Calculated properties

* wolframite-type MgMoO4: TASK (remark: doubtful) harmonic mean of the directional hole effective masses 2.894 m_e
* LuTaO4 [I41/amd]: SCAN harmonic mean of the directional hole effective masses 1.558 m_e, median ħω of optical transitions 9.252 eV
* BaBiCsHg [F-43m], on the lattice of RbBaHgBi: TPSS harmonic mean of the directional hole effective masses 0.320 m_e
* O8SiY4 [C2/m]: r2SCAN (remark: doubtful) harmonic mean of the directional hole effective masses 4.324 m_e
* Rb2SiH6 [Fm-3m], -1% biaxial strain in the (111) plane: vdW-DF2 harmonic mean of the directional hole effective masses 1.500 m_e
* Mg2O4SnZn [P2/m]: M06-SX (remark: doubtful) harmonic mean of the directional hole effective masses 1.234 m_e
* Ag2GeS2Se2Zn [Fmm2]: r2SCAN (remark: doubtful) harmonic mean of the directional hole effective masses 0.235 m_e
* Ag2Se2SiTe2Zn [C2]: PBEsol (remark: doubtful: the gap is so narrow that the bands may be inverted) harmonic mean of the directional hole effective masses 0.351 m_e
* Pb3Cd2S5 [R-3m]: r2SCAN harmonic mean of the directional hole effective masses 0.587 m_e
* BaSe4Sn2Sr [P2/m]: optB88-vdW (remark: doubtful) harmonic mean of the directional hole effective masses 0.301 m_e
* Pb5S2SeTe2 [I4mm], +3% biaxial strain in the (110) plane, other dimensions held: AK13 harmonic mean of the directional hole effective masses 0.338 m_e
* O6Sr3W [C2/m], +2% biaxial strain in the (010) plane, other dimensions held: r2SCAN harmonic mean of the directional hole effective masses 2.579 m_e, E(ε) − E(0) 9.283 meV/atom, average of the two in-plane principal stresses (tension taken as positive) 5.030 GPa